{"formula": "monoclinic zirconium oxide", "sg": "No. 14", "case": "Cl incorporated on the O sublattice paired with interstitial F (Cl_{O}–F_{i}), charge -1, spin 1/2, on the O site with 3 Zr at a mean 2.09 Å, about C1 symmetry, nucleus: Zr with 7 O at 2.06 to 2.28 Å, 3.16 Å from the atom with the most spin", "xc": "DD-PBE0 on HSE06 geometries", "remark": "hardly checked against measurements for such a metal; the orbital term is left out, and may be large; the isotropic part lacks core polarization", "Zr-91 spin-dipolar hyperfine constant A_dip (A∥ = A_iso + 2A_dip) [MHz]": -5.23}
{"formula": "HfZrO4", "sg": "Pc", "case": "Y on Hf's site next to Y on Zr's site, polar orthorhombic phase, Hf and Zr in alternate (001) planes, charge -1, spin 1/2, about C1 symmetry, nucleus: Zr with 7 O at 1.98 to 2.26 Å, 3.09 Å from the atom with the most spin", "xc": "r2SCAN on HSE06 geometries", "remark": "this charge is never the stable one; the isotropic part lacks core polarization; in a test radical the isotropic part was over 25% off the all-electron value", "Zr-91 spin-dipolar hyperfine constant A_dip (A∥ = A_iso + 2A_dip) [MHz]": -0.35}